According to ωB97X-D3(BJ), gaseous SnMe3(CH2SiMe3)⁺ (doublet, cation of: trimethyl(trimethylsilylmethyl)tin) has a Hirshfeld charge of the tin atom of 0.62 e, a least positive q_Hirshfeld on one Me ligand of -0.02 e, a q_max (Hirshfeld, single CH3 ligand) of 0.00 e, a Hirshfeld charge on the trimethylsilylmethyl ligand of 0.41 e, an unpaired spin population on tin from Hirshfeld analysis of 0.14 and a lowest spin population on any one methyl ligand from Hirshfeld analysis of 0.01. According to ωB97M(2) with measured sublimation enthalpies, the reaction Rh(CH2CHCH2)(CO)2(g) + 6 HCOOH(g) → Rh(s) + 11 CO(g) + 11/2 H2(g) + 3 H2O(g) (remark: the same calculation in ωB97M-V missed its lab check) has a reaction enthalpy at 298 K of 5.86 eV. At the rev-vdW-DF2//r2SCAN+rVV10 level, the etch step *AlF + *F → AlF2(g) (the Al is an adatom, and takes F from the terrace) on Al(111) bearing 8.2 terrace F per nm² (1.10 nm² cell) (remark: not checked against measurements; other bonds change too; the initial surface has a lower form) shows an energy change of the surface reaction up to the adsorbed products, without desorption of -1.73 eV. At the ωB97X-D3(BJ) level, gaseous W(N2)⁻ (quartet, anion of: (dinitrogen)tungsten) (remark: a ground state's spin is unsure) shows a Hirshfeld charge of the tungsten atom of -0.53 e, a Hirshfeld charge on the dinitrogen ligand of -0.47 e, an unpaired spin population on tungsten from Hirshfeld analysis of 3.26 and a Hirshfeld spin population on the dinitrogen ligand of -0.26. At the r2SCAN+rVV10 level, the etch step HF(g) → F (on 2 Hf) + H (on 1 O) (HF splitting its H-F bond, starting over Hf and O) on bare m-HfO2(001) surface (1.06 nm² cell) (remark: not checked against measurements; the surface is metastable, as it has a lower form) shows an E(product) − E(separated reactants) of -1.87 eV. According to DD-PBE0 on HSE06 geometries, a pair made of fluorine replacing carbon and nitrogen replacing carbon in 4H-SiC (4H polytype, charge -1, spin 1/2, on the hexagonal site of C and the quasi-cubic site of C, about C1 symmetry, nucleus: F with 2 Si at 1.63 to 2.01 Å, part of the defect, 2.01 Å from the atom with the most spin) has an isotropic ¹⁹F hyperfine coupling constant of 17.1 MHz, a ¹⁹F axial hyperfine parameter (A∥ − a_iso)/2 of 36.4 MHz and a spin density integrated over the atom's Voronoi cell of 0.033 electrons. At the HSE06 on r2SCAN geometries level, an O atom (bonded to 1 In and 3 Zn at 2.00 to 2.21 Å) in amorphous In-Ga-Zn oxide (In:Ga:Zn = 4:2:3) (defect-free, quenched sample 2) (remark: such values missed their lab check; a learned potential made the glass) shows an electric quadrupole coupling constant C_Q of the O-17 nucleus of -3.40 MHz. According to harmonic transition-state theory on r2SCAN+rVV10//rev-vdW-DF2, CHCHCCCH(ads) → CHCHC(ads) + CHC(ads) on mixed-terminated (Co/Si) CoSi(100) (remark: the same calculation in rev-vdW-DF2 missed its lab check on barriers; the slab's lower magnetic state isn't used) has a log10 of the forward rate coefficient in s⁻¹ at 200 °C of 0.9, a log10 of the forward rate coefficient in s⁻¹ at 300 °C of 3.1, a log10 of the forward rate coefficient in s⁻¹ at 400 °C of 4.7 and a log10 of the reverse rate constant in s⁻¹ at 300 °C, per site at unit coverages of 8.3.